DFT results

Task: estimate the PBEsol result for neutral Cu on the Ag site (site 4 of 4) in Ag8Cu in P-3m1, #164 (Ag-rich environment, 36 atoms per supercell).
Answer: energy of formation 0.04 eV

Task: estimate the r²SCAN+D3(BJ) result for a neutral vacant As site (site 5 of 5) in ordered GaP0.375As0.625 in Cm, #8 (32-atom simulation cell, with respect to the elemental phases) (remark: doubtful: it includes the strain energy of another functional's geometry).
Answer: energy of formation 3.56 eV

Q: What does SevenNet-0 (machine-learned potential) give for a neutral Pb vacancy (site 1 of 3) in PbSiO3 in P2/c (60-atom cell, from the pure elements)?
A: The energy of formation is 3.54 eV.

Q: What does MACE-MPA-0 (machine-learned potential) give for a neutral vacant O site (3-fold site) in BaCu2O3 in Cmmm, #65 (36-atom simulation cell, with respect to the elemental phases)?
A: The energy of formation is 2.06 eV.

Task: estimate the PBEsol result for a neutral Cu-on-Al antisite in BaCu2Al3 in P6/mmm (36-atom cell, from the pure elements).
Answer: energy of formation 0.59 eV

Task: estimate the PBEsol result for a neutral As interstitial in In4PAs2Sb in I-4, #82 (32-atom simulation cell, with respect to the elemental phases) (remark: doubtful).
Answer: energy of formation 2.28 eV

Task: estimate the PET-MAD-S 1.6 (machine-learned potential) result for neutral Cd on the Zn site in Cd3ZnS2Se2 in Cmm2, #35 (32-atom simulation cell, with respect to the elemental phases).
Answer: energy of formation 0.28 eV

Task: estimate the HSE06 result for a neutral Hf interstitial in Y2HfPt3Si4 in P-4m2 (30-atom cell, from the pure elements) (remark: doubtful: it includes the strain energy of another functional's geometry).
Answer: energy of formation 3.20 eV

Q: What does MACE-MPA-0 (machine-learned potential) give for neutral Al on the Cu site in Pt2CuAl6 in Immm, #71 (36-atom simulation cell, with respect to the elemental phases)?
A: The energy of formation is 0.78 eV.

Task: estimate the PBEsol result for neutral Sn on the Mg site in MgLaSn in P63/mmc, #194 (36-atom simulation cell, with respect to the elemental phases).
Answer: energy of formation -0.14 eV

Task: estimate the HSE06 result for a neutral Bi vacancy (site 3 of 4) in SrLa2Bi9 in P4/mmm (24-atom cell, from the pure elements) (remark: doubtful: it includes the strain energy of another functional's geometry).
Answer: energy of formation 0.67 eV

Task: estimate the r²SCAN result for neutral Co on the Ir site in IrRhCo2 in I-4m2, #119 (36-atom simulation cell, with respect to the elemental phases).
Answer: energy of formation -0.11 eV

Q: What does HSE06 give for a neutral O interstitial in Ta3WC3 in R3m (28-atom cell, from the pure elements) (remark: doubtful: it includes the strain energy of another functional's geometry)?
A: The energy of formation is -2.52 eV.

Q: What does PBEsol give for a neutral vacant Mn site in Mn2PdAu3 in Cmmm, #65 (36-atom simulation cell, with respect to the elemental phases)?
A: The energy of formation is 0.71 eV.

Task: estimate the r²SCAN result for a neutral Li interstitial in CsSnF2Br in Cm, #8 (35-atom simulation cell, with respect to the elemental phases) (remark: doubtful: it includes the strain energy of another functional's geometry).
Answer: energy of formation -0.90 eV

Q: What does HSE06 give for a neutral vacant C site (next to 3 Hf and 3 Mo) in Hf2Mo2C3 in P-1, #2 (35-atom simulation cell, with respect to the elemental phases) (remark: doubtful: it includes the strain energy of another functional's geometry)?
A: The energy of formation is 1.87 eV.